Simulation summary

a (111) superlattice of perovskite SrZrO3 and BaZrO3, 2 and 2 cation planes in turn, stress-free by GGA-PBEsol (remark: not checked against measurements) → total energy minus the combined energy of 0.5 SrZrO3 and 0.5 BaZrO3, each in the perovskite structure 47.3 meV per formula unit